{"compound": "Ba2PdCuAl6", "space_group": "R-3m", "system": "Ca substituting for Ba, 1/8 substitution", "method": "HSEsol+SOC", "N(E) within ~0.4 eV of E_F [states/eV per atom]": 0.232}
{"compound": "V2GaC MAX phase", "system": "Y substituting for vanadium, 6.25% Y-doped", "method": "DFT (PBEsol)", "N(E) within ~0.4 eV of E_F [states/eV per atom]": 0.553}